MoGeSi (space group I4mm), (110) surface, 4.6 Å film
functional: PBEsol
E$_{surf}$: 2.1 J m⁻²

ordered Hf$_{0.5}$Zr$_{0.5}$W$_2$ (space group F$\bar{4}$3m, no. 216), Nb on the W site, 1 in 16
functional: PBEsol
mean density of states in a window of roughly ±0.4 eV centred on E$_F$: 0.517 states/eV per atom

NiSnBr$_6$ (space group R3, no. 146), atomically thin sheet, 1 layer
functional: PW91
net magnetic moment μ: 0.2 μ_B/atom

In$_3$Al$_2$GaP$_3$As$_3$ (space group Cm, no. 8)
functional: PBEsol
formation energy from the elements: -0.3 eV atom⁻¹

hexagonal tantalum disilicide
functional: r²SCAN
remark: doubtful: it includes the strain energy of another functional's geometry
formation energy from the elements: -0.4 eV atom⁻¹
experimental value: formation enthalpy = -28 kcal/mol (298 K)

GeSn2SiO8 (space group Pmmm)
functional: HSE06@PBE
calculated energy band gap: 2.9 eV

corundum-type indium oxide (space group R$\bar{3}$c, no. 167), (0001) surface, 7.4 Å film
functional: PBE
E$_{surf}$: 1.0 J m⁻²

grattarolaite (Fe$_3$PO$_7$), neutral vacant Fe site, 33-atom cell, from the pure elements
functional: PBE
remark: not the ground state; doubtful
defect formation enthalpy ΔH$_f$: 4.3 eV